Calculations on CsKLi2ZrSe4 (space group No. 3) (-2% uniaxial strain along [100]) with r2SCAN yield a longest distance from K to its first shell of neighbours of 4.465 Å and a mean transverse strain of 0.457 %. Calculations on K2CdSnS4 (space group No. 5) (+0.8% uniaxial strain along [010]) with r2SCAN yield a longest distance from K to its first shell of neighbours of 3.545 Å and a mean transverse strain of -0.223 %. Calculations on KBr2 (space group No. 12) (+3% biaxial strain in the (100) plane) with PBEsol yield a longest distance from K to its first shell of neighbours of 3.405 Å and a strain normal to the (100) plane of -4.564 %. Calculations on K2PtS2 (space group No. 71) (+1% biaxial strain in the (010) plane) with r2SCAN yield a longest distance from K to its first shell of neighbours of 4.116 Å and a strain normal to the (010) plane of -0.710 %.